1. Sr4As2ClBr (space group P2/m, monoclinic), -1% equibiaxial strain in (100): HSE06 calculated smallest direct gap 2.030 eV
2. Al2NP (space group Pmn2_1, orthorhombic), +3% equibiaxial strain in (001), other strain components zero: HSE06 calculated smallest direct gap 0.950 eV